DFT results

1. Al$_5$AsN$_3$P [Imm2]: revTPSS density of states within about 0.2 eV of the Fermi level 0.043 states/eV per atom
2. ZrWSi [P-62m]: OFR2 density of states within about 0.2 eV of the Fermi level 1.018 states/eV per atom
3. InPdSb [P4/nmm]: HSE06 density of states within about 0.2 eV of the Fermi level 0.328 states/eV per atom
4. InLa$_3$O [P4/mmm]: WC density of states within about 0.2 eV of the Fermi level 0.883 states/eV per atom
5. Sc2TiN2 [Immm], on the lattice of Sc2ZrN2: HISS density of states within about 0.2 eV of the Fermi level 0.429 states/eV per atom
6. CHf$_3$N$_3$Ta [Pm$\bar{3}$m], using the Hf$_3$ZrCN$_3$ cell parameters: AM05 density of states within about 0.2 eV of the Fermi level 0.302 states/eV per atom
7. AlGaIr$_2$ [Fm$\bar{3}$m], using the Ir$_2$ZnGa cell parameters: WC density of states within about 0.2 eV of the Fermi level 0.421 states/eV per atom, mean Fermi velocity 3.675 10⁵ m/s
8. CTiV$_2$ [Cmcm]: r2SCAN+SOC density of states within about 0.2 eV of the Fermi level 0.655 states/eV per atom
9. Bi$_2$In$_2$Sn [C2/m], +1% (100) biaxial strain: optB86b-vdW (remark: doubtful) density of states within about 0.2 eV of the Fermi level 0.430 states/eV per atom
10. NbTa [Fd$\bar{3}$m]: GW (G₀W₀@PBE) density of states within about 0.2 eV of the Fermi level 1.424 states/eV per atom, mean Fermi velocity 5.454 10⁵ m/s
11. Sc$_2$Se [P4/nmm]: LDA density of states within about 0.2 eV of the Fermi level 0.917 states/eV per atom
12. BaLa2Co [R3m]: BEEF-vdW density of states within about 0.2 eV of the Fermi level 1.049 states/eV per atom, mean Fermi velocity 2.665 10⁵ m/s
13. AgAuIn$_2$ [P4/mmm], at 10 GPa: LDA density of states within about 0.2 eV of the Fermi level 0.263 states/eV per atom
14. La2CoNiS6 [R-3]: r2SCAN density of states within about 0.2 eV of the Fermi level 0.497 states/eV per atom
15. AuNi$_2$Si [P4/mmm], using the Ni$_2$AuGa cell parameters: SCAN (remark: doubtful) density of states within about 0.2 eV of the Fermi level 0.717 states/eV per atom, largest spin moment on one atom 0.000 μB
16. Ag$_4$Al [Immm]: HSE06 density of states within about 0.2 eV of the Fermi level 0.204 states/eV per atom